Calculated properties

| compound | case | theory | mean r(Al–O) [Å] | mean r(Al–N) [Å] | mean r(Al–C) [Å] | closest intermolecular C···H contact [Å] | shortest nonbonded H...H distance between molecules [Å] | closest intermolecular O···H contact [Å] |
|---|---|---|---|---|---|---|---|---|
| solid Al(C11H13N2O)(Me)2 (C11H13N2O has SMILES CC([O-])=CC(C)=NCc1ccccn1) | molecular crystal, space group Pnma, 4 formula units per primitive cell | rev-vdW-DF2 | 1.911 | 2.068 | 2.001 | 2.60 | 2.10 | 2.53 |